Simulation summary

formula & method & remark & adsorption energy from the free atom (negative if bound) [eV] \\
\hline
lone W adatom on two epitaxial Cu monolayers strained to the in-plane lattice of the underlying Ru(0001) & r²SCAN+rVV10 & this method missed its lab check on metal adatoms; the adatom is metastable, as it's lower once it enters or rearranges the surface; it's partly embedded in the top layer; functionals disagree on its spin; the added element's arrangement is assumed & -3.525 \\